Calculations on orthorhombic K2Te3 (Pnma) (+2.25% biaxial strain in the (001) plane, other dimensions held) with PBEsol yield an E_strain of 3.408 meV per atom and an average in-plane stress (tensile positive) of 0.844 GPa.

Calculations on orthorhombic CoFeLu2C2 (Pmmm) (+2.4% biaxial strain in the (100) plane, other dimensions held) with PBEsol (remark: doubtful) yield an E_strain of 18.42 meV per atom.

With LDA, we obtain for trigonal SnTiSe4 (P-3m1) (+1.5% biaxial strain in the (0001) plane, other dimensions held) an E_strain of 4.717 meV per atom and an average in-plane stress (tensile positive) of 2.155 GPa.

Calculations on rhombohedral In2GeGa2Te5 (R3m) (-1.5% biaxial strain in the (0001) plane, other dimensions held) with PET-OMat-S (machine-learned potential) yield an E_strain of 3.888 meV per atom and an average in-plane stress (tensile positive) of -1.461 GPa.

With SevenNet-0 (machine-learned potential), we obtain for orthorhombic VHfN2 (Pmmm) (-0.75% biaxial strain in the (001) plane) an E_strain of 2.007 meV per atom and an average in-plane stress (tensile positive) of -4.181 GPa.

Calculations on rhombohedral SnNi2Sc2S (R3m) (+2% biaxial strain in the (0001) plane, other dimensions held) with PBEsol yield an E_strain of 9.405 meV per atom and an average in-plane stress (tensile positive) of 4.448 GPa.

Calculations on rhombohedral CdPbSeTe (R3m) (-0.8% uniaxial strain along [0001]) with PBEsol yield an E_strain of 0.244 meV per atom and an applied uniaxial stress (σ > 0 for tension) of -0.350 GPa.

Calculations on hexagonal Mg3Sr (P63/mmc) (+0.75% biaxial strain in the (0001) plane) with PBEsol (remark: doubtful) yield an E_strain of 0.356 meV per atom.

Calculations on trigonal Ga2NP (P3m1) (+3% biaxial strain in the (0001) plane) with PET-OMAD-S (machine-learned potential) yield an E_strain of 16.61 meV per atom and an average in-plane stress (tensile positive) of 5.570 GPa.

With PBE, we obtain for trigonal AlB5N6 (P3m1) (+2% uniaxial strain along [1-100]) an E_strain of 5.320 meV per atom and an applied uniaxial stress (σ > 0 for tension) of 12.83 GPa.

Calculations on tetragonal WHfO4 (P4/mmm) (+3% biaxial strain in the (110) plane) with PET-MAD-S 1.6 (machine-learned potential) yield an E_strain of 35.47 meV per atom and an average in-plane stress (tensile positive) of 17.75 GPa.

With PBE, we obtain for tetragonal Ti2ZrHfO8 (I-4) (+1.5% biaxial strain in the (001) plane) an E_strain of 6.267 meV per atom and an average in-plane stress (tensile positive) of 6.298 GPa.

With rigid-ion Morse (force field), we obtain for MgZn5O6 (R3) (+2% biaxial strain in the (0001) plane) an E_strain of 4.382 meV per atom and an average in-plane stress (tensile positive) of 2.776 GPa.

Calculations on rock-salt LiF (-0.8% uniaxial strain along [001]) with PET-OMat-S (machine-learned potential) yield an E_strain of 0.143 meV per atom and an applied uniaxial stress (σ > 0 for tension) of -0.690 GPa.

With LDA, we obtain for B1 PbSe (+0.8% biaxial strain in the (110) plane) an E_strain of 1.022 meV per atom and an average in-plane stress (tensile positive) of 0.804 GPa.

Calculations on trigonal Zn4Mg2SSe5 (P3m1) (+0.8% biaxial strain in the (0001) plane) with MACE-MPA-0+D3(BJ) (machine-learned potential) yield an E_strain of 1.034 meV per atom and an average in-plane stress (tensile positive) of 0.874 GPa.

Calculations on luzonite-type Ga3InAs4 (+2.4% biaxial strain in the (001) plane, other dimensions held) with LDA (remark: doubtful: it includes the strain energy of another functional's geometry) yield an E_strain of 17.95 meV per atom.

Calculations on monoclinic AlScO3 (C2/m) (+4.5% biaxial strain in the (001) plane) with PET-OMat-S (machine-learned potential) yield an E_strain of 43.49 meV per atom and an average in-plane stress (tensile positive) of 12.52 GPa.

Calculations on AlB2-type Al2Th (+1.2% uniaxial strain along [0001]) with MACE-MPA-0 (machine-learned potential) yield an E_strain of 0.598 meV per atom and an applied uniaxial stress (σ > 0 for tension) of 0.712 GPa.

Calculations on monoclinic VNb2TaO10 (Pm) (+1.5% uniaxial strain along [100]) with PET-OMAD-S+D3(BJ) (machine-learned potential) yield an E_strain of 1.094 meV per atom and an applied uniaxial stress (σ > 0 for tension) of 2.001 GPa.

With rigid-ion Morse (force field), we obtain for tetragonal Ti2CaBaO6 (P4/mmm) (+2.4% biaxial strain in the (110) plane) an E_strain of 14.46 meV per atom and an average in-plane stress (tensile positive) of 7.686 GPa.

With PBEsol, we obtain for monoclinic W2LiNaO4 (C2/m) (+4.5% uniaxial strain along [010]) (remark: doubtful) an E_strain of 20.61 meV per atom.

With GFN1-xTB (tight binding), we obtain for rhombohedral In5PAs4 (R3m) (+1.12% shear strain between [11-20] and [1-100]) an E_strain of 0.183 meV per atom and a shearing stress (τ) of 0.190 GPa.

With Tersoff (force field), we obtain for monoclinic Ge2Si3 (C2/m) (-1.2% biaxial strain in the (001) plane) an E_strain of 3.057 meV per atom and an average in-plane stress (tensile positive) of -1.957 GPa.